Calculated properties

r²SCAN run on GaAlAs2 (P-4m2) with C on 3.12% of the As sites (6.8×10²⁰ cm⁻³), ordered alloy, periodic array of neutral dopants, at the undoped r2SCAN lattice, no spin-orbit coupling (remark: not checked against measurements) finished: shift of the valence band edge on doping (aligned at the host's cores) = 0.043 eV, spectral weight kept by the valence band edge = 98 %, share of the valence band edge on C = 1.9 %, shift of the conduction band edge on doping (aligned at the host's cores) = 0.012 eV, spectral weight kept by the conduction band edge = 98 %, share of the conduction band edge on C = 1.2 %
r2SCAN on r2SCAN+rVV10 geometries run on a free-standing (100) film of 6 cation layers cut from non-polar orthorhombic (Pbcn) ZrO2, indexed on a 5.0 × 5.6 × 5.2 Å cell, with 1 × (O replaced by NH) on each face per 29 Å² cell (remark: not checked against measurements; the Pbcn crystal isn't quite a minimum; the bare film is only metastable; it may have no barrier to the lower form; only metastable) finished: energy change from the bare film (per O replaced by NH, taking up NH3 and giving off H2O, negative if favorable) = 0.922 eV
PBEsol ΔSCF on r2SCAN+rVV10 geometries run on bare Si(100) slab with p(2×2) dimer buckling, C atom (in C12H29N3Ta; bonded to 3 H and C; 4.4 Å above the adsorbate-free surface's top heavy atom; one of 5 alike) of reacted Ta(NtBu)(NEt2)3 (split into C12H29N3Ta (on Si) and C4H10N (on Si)), at a coverage of 0.42/nm² (remark: its lab check passed, but had no case like this; other products may be lower) finished: core-level C 1s binding energy (from the vacuum level of the adsorbate-free surface, calibrated to one measured line) = 290.61 eV
PBEsol + non-self-consistent spin-orbit coupling on rescaled r2SCAN geometries run on dimolybdenum nitride [I41/amd], self-supporting film (orientation (101), thickness 1.12 nm), 18-atomic-layer slab, Mo-terminated on both sides, unrelaxed spacing of 0.94 Å to the subsurface Mo/N layer, T = 300 K, transport along [1-1-1] (remark: not checked against measurements) finished: ballistic conductance per width (Fermi level shifted by -0.2 eV) = 5.16 G₀/nm, ballistic conductance per width (Fermi level shifted by -0.1 eV) = 4.89 G₀/nm, ballistic conductance per width (Fermi level shifted by +0.1 eV) = 6.12 G₀/nm, ballistic conductance per width (Fermi level shifted by +0.2 eV) = 7.19 G₀/nm
r2SCAN on HSE06 geometries run on baddeleyite-type hafnia, tantalum-hydrogen pair (Ta_Hf–H_i), charge -1, spin 1/2, about C1 symmetry, nucleus: O with 2 Hf at 2.01 to 2.09 Å, 1 Ta at 2.09 Å and 1 H at 2.14 Å, 2.09 Å from the atom with the most spin finished: quadrupole coupling eQVzz/h of ¹⁷O = -1.87 MHz, net spin on the atom (in its Voronoi cell) = 0.038 electrons
r2SCAN with half a core hole run on a-In–Ga–Zn–O with cation ratio In:Ga:Zn = 1:1:4, O atom (neighbours Ga at 1.91 Å (which has 4 O), Ga at 1.98 Å (4 O), Zn at 2.03 Å (4 O), In at 2.29 Å (5 O); 3.05 Å from the defect) at an O vacancy (charge +2; the missing O was bonded to 2 In and 2 Zn; nearest metals Zn at 2.2 Å, Zn at 2.2 Å, Ga at 2.7 Å, In at 2.8 Å and In at 2.9 Å) (remark: such values missed their lab check; a learned potential made the glass) finished: shift of the onset of the O K-edge absorption (relative to the same atom without the defect) = 0.63 eV, shift of the centroid of the O K-edge absorption (relative to the same atom without the defect) = 0.30 eV
r2SCAN ΔSCF on r2SCAN+rVV10 geometries run on Ir(111) surface with a 1/4 ML (2×2) oxygen overlayer in fcc hollow sites, O atom (in C4CrO4; bonded to C, and to Ir of the surface) of reacted Cr(CO)6 (split into C4CrO4 (on Ir), CO2 (with O from the slab, with no bond to the surface) and CO (on Ir)), at a coverage of 0.98/nm² (remark: not checked against measurements; other products may be lower) finished: core-level O 1s binding-energy shift (relative to O bonded to C in gaseous Cr(CO)6, after adding the adsorbate-free surface's work function) = -2.79 eV, initial-state part of the O 1s shift (relative to O bonded to C in gaseous Cr(CO)6, after adding the adsorbate-free surface's work function) = 0.10 eV, final-state (screening) part of the O 1s shift (relative to O bonded to C in gaseous Cr(CO)6, after adding the adsorbate-free surface's work function) = -2.89 eV
r2SCAN+rVV10//rev-vdW-DF2 run on SiHBr2* → SiBr2* + H* on the Sc/Si-terminated ScSi(010) surface (lattice constants c < a < b) (remark: not checked against measurements; an adsorbate has partly split) finished: reaction energy (each species adsorbed separately) = -0.30 eV
r2SCAN ΔSCF run on a-Ga2O3, Ga atom (with a share of the trapped electrons; neighbours O at 1.91, 1.91 and 1.94 Å; nearest metal Ga at 2.45 Å; 1.66 Å from the defect) at an O vacancy holding one H (charge -1; as H on metal; the missing O was bonded to 3 Ga; nearest metals Ga at 1.5 Å, Ga at 1.7 Å, Ga at 2.0 Å, Ga at 3.1 Å and Ga at 3.3 Å) (remark: not checked against measurements; a learned potential made the glass; metals trap two of the electrons; without the cell's charged background, about 0.2 eV higher per unit of positive charge) finished: core-level Ga 2p binding-energy shift (relative to its element's mean in the defect-free film) = -0.69 eV
PBEsol ΔSCF on r2SCAN+rVV10 geometries run on α-cristobalite SiO2(101) surface with 4.9 single silanol groups per nm², O atom (in C10H10O3Sc; bonded to C and O; accepting an H bond from O; one of 2 alike) of the adsorbed product of the step O-Sc(C5H5)2* + O3 → O-Sc(C5H5)(C5H5O3)* (earlier: ScCp3 binds at O-H and loses Cp as CpH), at a coverage of 0.61/nm² (remark: not checked against measurements; the product may have lower forms; less sure, as electrons probably drifted into a level that the hole pulls down) finished: core-level O 1s binding-energy shift (relative to O bonded to O in gaseous O3) = -3.01 eV
RPBE//r2SCAN+rVV10 run on fluorine-terminated rutile SnO2(110) at 9.3 F nm⁻², reaction Sn* + 4 F* + 3 Hacnac(g) → Sn vacancy + SnF(acnac)3(g) + 3 HF(g) (acnac = 4-iminopent-2-en-2-olate) at a top Sn atom (originally bonded to 5 O and 1 F), 1.29 nm² supercell (remark: r2SCAN+rVV10 missed its lab check on which materials etch; sensitive to the slab's thickness) finished: overall reaction energy per atom removed = 3.62 eV
RPBE//rev-vdW-DF2 run on dissociation of adsorbed SiH3SiH2 into adsorbed SiH3 and SiH2 on Ni/Si-terminated NiSi(010) (lattice parameters b < a < c) (remark: further bonds break past the saddle) finished: activation barrier from the adsorbed reactant = 0.28 eV